Calculated properties

Q: What does r²SCAN on HSE06 geometries give for a defect pair of a germanium-for-aluminum substitution and a germanium-for-aluminum substitution in AlN (charge -1, spin 1/2, about Cs symmetry, nucleus: N with 3 Al at 1.81 to 1.93 Å and 1 Ge at 1.88 Å, 1.88 Å from the atom with the most spin) (remark: this charge is never the stable one)?
A: The quadrupole coupling eQVzz/h of ¹⁴N is -2.17 MHz and the net spin on the atom (in its Voronoi cell) is 0.120 electrons.

Task: estimate the r²SCAN on HSE06 geometries result for a defect pair of an arsenic-for-nitrogen substitution and a calcium-for-gallium substitution in GaN (charge +2, spin 1/2, about C1 symmetry, nucleus: N with 1 As at 1.88 Å, 2 Ga at 1.95 to 1.96 Å and 1 Ca at 2.22 Å, 1.88 Å from the atom with the most spin).
Answer: quadrupole coupling eQVzz/h of ¹⁴N 3.86 MHz and net spin on the atom (in its Voronoi cell) 0.102 electrons

Q: What does r²SCAN on HSE06 geometries give for a defect pair of an oxygen-for-nitrogen substitution and a sulfur-for-nitrogen substitution in cubic BN in F$\bar{4}$3m (charge +1, spin 1/2, about Cs symmetry, nucleus: N with 4 B at 1.55 to 1.57 Å, 3.68 Å from the atom with the most spin, mean of 2 alike) (remark: this charge is never the stable one)?
A: The quadrupole coupling eQVzz/h of ¹⁴N is -0.17 MHz and the net spin on the atom (in its Voronoi cell) is 0.009 electrons.

Q: What does r²SCAN on HSE06 geometries give for silver at an interstitial site in β-Si$_{3}$N$_{4}$ (charge 0, spin 1/2, about C3h symmetry, nucleus: N with 3 Si at 1.73 to 1.74 Å, 5.98 Å from the atom with the most spin, mean of 6 alike)?
A: The quadrupole coupling eQVzz/h of ¹⁴N is -2.30 MHz and the net spin on the atom (in its Voronoi cell) is 0.002 electrons.